Computed values

| Formula | Space group | Method | Single-crystal elastic constant C44 [GPa] | Poisson's ratio (Hill) | Longitudinal wave speed cL in a polycrystal [km s⁻¹] | Transverse sound velocity vt of the polycrystalline aggregate [km s⁻¹] | Debye temperature ΘD from the average sound velocity [K] |
|---|---|---|---|---|---|---|---|
| Cd2GeS4 | I-4 | PET-MAD-S 1.6 (machine-learned potential) | 22.71 | 0.292 | 3.800 | 2.061 | 237.3 |